Formula & Space group & Functional & Remark & Energy of mixing from TaIrCu4 and TaIrNi4 in the F-43m structure [meV/atom] \\
\hline
TaIrCu2Ni2 & Imm2 & LDA & doubtful: it includes the strain energy of another functional's geometry & 16.96 \\
TaIrCu3Ni & R3m & WC & doubtful: it includes the strain energy of another functional's geometry & 16.68 \\